* a shorted capacitor of polar (Pca21) Hf0.5Zr0.5O2 (001) between Ti-ended TiN(111) electrodes, 8 cation planes thick, ordered alloy, rock-salt TiN strained to fit the film, abrupt single-domain model, polarization counted from cubic fluorite, polarized from bottom to top, with one added H atom in the bottom electrode, one per 79 Å², neutral cell, planes counted from the interface that the polarization points away from: r2SCAN+rVV10 (remark: not checked against measurements; the film became distorted at an interface) defect-induced band shift in cation layer 7 with respect to the Fermi level -0.01 eV, defect-induced band shift in cation layer 8 with respect to the Fermi level 0.00 eV